Computed values

Crystal; Case; Theory; Remark; Average cant angle of the tails, measured from the surface normal [degrees]
bare wurtzite ZnO(10-10); ordered monolayer of the amine C18H39N (R-NH2 → RNH2*, R = octadecyl), 3.98 molecules per nm², 2 per cell; rev-vdW-DF2; "this kind of calculation missed its lab check; such tilts were far too large"; 47